GaMnB (space group Cmmm) / r2SCAN / largest atomic moment: 2.45 μB / magnetisation: 0.00 T / size of the spin polarisation at Fermi level: 0.00 % / lead of parallel spins over the best other order: -8 meV per magnetic atom
Er3GaS6 (space group Pnnm), (010) surface / r2SCAN / surface energy: 0.71 J/m²
ZnCu$_{2}$GeTe$_{4}$ (space group I-42m) / r2SCAN+rVV10 / density: 6.01 g/cm³ / energy above competing phases: 14 meV/atom / cohesive energy: 3.21 eV/atom; vs measured: density 6.067 g/cm³ (stannite, 300 K, X-ray)
orthorhombic BaBr$_{2}$ / r2SCAN / density: 4.76 g/cm³ / energy above competing phases: -832 meV/atom / cohesive energy: 4.11 eV/atom; vs measured: density 4.78 g/cm³ (orthorhombic), cohesive energy 275.8 kcal/mol